First-principles data

Formula; Space group; System; Functional; Remark; Result
3C-SiC; -; Ni_Si, 3C polytype, charge -1, spin 3/2, about Td symmetry, nucleus: Si with 4 C at 1.85 to 1.90 Å, 3.07 Å from the atom with the most spin, mean of 12 alike; DD-PBE0 on HSE06 geometries; -; ∫(ρ↑ − ρ↓) dV over the atom's Voronoi cell 0.017 electrons
o-HfO₂; #29; Al_Hf–V_O complex, charge 0, spin 1/2, on the O site with 4 Hf at a mean 2.18 Å, about C1 symmetry, nucleus: Hf with 6 O at 2.03 to 2.21 Å, with the most spin; PBEsol on HSE06 geometries; the electron may be partly the host's own; ∫(ρ↑ − ρ↓) dV over the atom's Voronoi cell 0.273 electrons
zinc-blende GaAs; F-43m; Ga on As's site next to N on As's site, charge +1, spin 1/2, about C1 symmetry, nucleus: As with 4 Ga at 2.44 to 2.46 Å, 4.06 Å from the atom with the most spin; PBEsol on HSE06 geometries; -; ∫(ρ↑ − ρ↓) dV over the atom's Voronoi cell 0.032 electrons
tetragonal GeO₂; -; Hg_Ge, charge 0, spin 1, about D2h symmetry, nucleus: Hg with 6 O at 2.06 to 2.08 Å, part of the defect and with the most spin; HSE06 hybrid DFT; -; "∫(ρ↑ − ρ↓) dV over the atom's Voronoi cell 0.528 electrons; s-projected spin magnetization within the atom's PAW sphere -0.039 electrons; PAW-sphere p spin population of the atom -0.042 electrons; d-orbital spin population in the atom's PAW sphere 0.572 electrons"
cubic Y₂O₃; -; Bi_Y, charge -1, spin 1/2, on the Y site with 6 O at a mean 2.28 Å, about C3 symmetry, nucleus: Y with 6 O at 2.19 to 2.38 Å, 3.56 Å from the atom with the most spin, mean of 3 alike; r2SCAN on HSE06 geometries; this charge is never the stable one; ∫(ρ↑ − ρ↓) dV over the atom's Voronoi cell 0.002 electrons
hexagonal La₂O₃; -; Ge_La–Si_La complex, charge -1, spin 1/2, about C1 symmetry, nucleus: La with 7 O at 2.32 to 2.75 Å, 3.86 Å from the atom with the most spin; PBEsol on HSE06 geometries; this charge is never the stable one; ∫(ρ↑ − ρ↓) dV over the atom's Voronoi cell 0.006 electrons
rutile TiO2; P42/mnm; Pt on Ti's site, charge +2, spin 1, about C1 symmetry, nucleus: O with 3 Ti at 1.92 to 1.99 Å, 2.77 Å from the atom with the most spin, mean of 2 alike; r2SCAN on HSE06 geometries; -; ∫(ρ↑ − ρ↓) dV over the atom's Voronoi cell 0.020 electrons
GaN; -; P_N–Beᵢ complex, charge +1, spin 1/2, about Cs symmetry, nucleus: P with 1 Be at 2.09 Å and 4 Ga at 2.24 to 2.26 Å, part of the defect, 2.09 Å from the atom with the most spin; r2SCAN on HSE06 geometries; this charge is never the stable one; ∫(ρ↑ − ρ↓) dV over the atom's Voronoi cell 0.034 electrons
AlN; -; Re_Al, charge +3, spin 1/2, about Cs symmetry, nucleus: Re with 4 N at 1.85 to 1.89 Å, part of the defect and with the most spin; PBEsol on HSE06 geometries; -; ∫(ρ↑ − ρ↓) dV over the atom's Voronoi cell 0.599 electrons
diamond cubic Si; Fd-3m; Au on Si's site next to Ga on Si's site, charge +1, spin 1/2, about Cs symmetry, nucleus: Si with 4 Si at 2.36 Å, 3.78 Å from the atom with the most spin; DD-PBE0 on HSE06 geometries; -; ∫(ρ↑ − ρ↓) dV over the atom's Voronoi cell 0.020 electrons
monoclinic ZrO₂; #14; Cl_O–Hᵢ complex, charge +1, spin 1/2, on the O site with 3 Zr at a mean 2.09 Å, about C1 symmetry, nucleus: Zr with 7 O at 2.05 to 2.29 Å, 3.17 Å from the atom with the most spin; HSE06 hybrid DFT; this charge is never the stable one; "∫(ρ↑ − ρ↓) dV over the atom's Voronoi cell 0.126 electrons; s-projected spin magnetization within the atom's PAW sphere 0.008 electrons; PAW-sphere p spin population of the atom 0.001 electrons; d-orbital spin population in the atom's PAW sphere 0.089 electrons; f-orbital spin population in the atom's PAW sphere 0.001 electrons"
beta-Ga₂O₃; #12; Fe_Ga–Mg_Ga complex, charge -1, spin 5/2, on the Ga site with 6 O at a mean 2.00 Å and the Ga site with 6 O at a mean 2.00 Å, about C1 symmetry, nucleus: Fe with 6 O at 1.89 to 2.17 Å, part of the defect and with the most spin; r2SCAN on HSE06 geometries; -; ∫(ρ↑ − ρ↓) dV over the atom's Voronoi cell 4.185 electrons
HfZrO₄; #7; Sc_Hf–Y_Zr complex, polar orthorhombic phase, Hf and Zr in alternate (001) planes, charge -1, spin 1/2, about C1 symmetry, nucleus: Hf with 7 O at 2.03 to 2.26 Å, 4.55 Å from the atom with the most spin; HSE06 hybrid DFT; this charge is never the stable one; "∫(ρ↑ − ρ↓) dV over the atom's Voronoi cell 0.002 electrons; PAW-sphere p spin population of the atom 0.001 electrons"
Ge; -; Bi_Ge–V_Ge complex, at the measured lattice, charge 0, spin 1/2, about Cs symmetry, nucleus: Ge with 4 Ge at 2.45 to 2.46 Å, 4.18 Å from the atom with the most spin, mean of 2 alike; r2SCAN on HSE06 geometries; "probably depends on the cell's size; sensitive to the k-mesh"; ∫(ρ↑ − ρ↓) dV over the atom's Voronoi cell 0.029 electrons
zinc-blende SiGe; #216; vanadium interstitial, an ordered alloy, charge 0, spin 1/2, about C3v symmetry, nucleus: Ge with 4 Si at 2.38 to 2.40 Å, 4.91 Å from the atom with the most spin; PBEsol on HSE06 geometries; the ground state is unsure; ∫(ρ↑ − ρ↓) dV over the atom's Voronoi cell 0.028 electrons
InP; -; Si_In–V_P complex, charge +1, spin 1/2, about Cs symmetry, nucleus: P with 1 Si at 2.28 Å and 3 In at 2.61 to 2.62 Å, 2.28 Å from the atom with the most spin, mean of 3 alike; HSE06 hybrid DFT; -; "∫(ρ↑ − ρ↓) dV over the atom's Voronoi cell 0.058 electrons; s-projected spin magnetization within the atom's PAW sphere 0.004 electrons; PAW-sphere p spin population of the atom 0.023 electrons; d-orbital spin population in the atom's PAW sphere 0.004 electrons"
hafnon (HfSiO₄); -; F_O–Y_Hf complex, charge -1, spin 1/2, about Cs symmetry, nucleus: Y with 7 O at 2.20 to 2.37 Å and 1 F at 2.34 Å, part of the defect, 4.19 Å from the atom with the most spin; HSE06 hybrid DFT; this charge is never the stable one; ∫(ρ↑ − ρ↓) dV over the atom's Voronoi cell 0.000 electrons